- RbF(100) [Fm-3m] deposited on SrCN2(11-20) [R-3m]: r2SCAN+rVV10 ideal work of separation (W_sep) 0.507 J m-2, minimum interfacial distance 2.43 Å, interface dipole potential step ΔV -1.17 eV